{"compound": "MgCd2Te3", "space_group": "Cc", "system": "temperature: 300, grain: 20, mass of: Mg, mass: 112.4", "method": "Boltzmann equation in the hybrid HSE06, with Mg's mass set to 112.4", "4ph share of the total scattering rate of heat-carrying phonons at 300 K (HSE06 phonon BTE, mass substitution on one element) [%]": 22.6, "Λ_50% of κ_L accumulation (300 K, BTE, HSE06, one element's mass changed) [nm]": 184.9, "a-axis lattice thermal conductivity at 300 K (BTE, HSE06, atomic mass of one element modified) [W/m·K]": 5.80, "lattice thermal conductivity along the b axis at 300 K from the Boltzmann transport equation in HSE06 with the atomic mass of one element changed [W/m·K]": 5.65, "c-axis lattice thermal conductivity κ_l at T = 300 K from Boltzmann transport with the HSE06 hybrid functional and a modified mass for one element [W/m·K]": 6.09, "average lattice thermal conductivity at 300 K for a grain size of 20 nm (BTE, HSE06, atomic mass of one element changed) [W/m·K]": 1.40}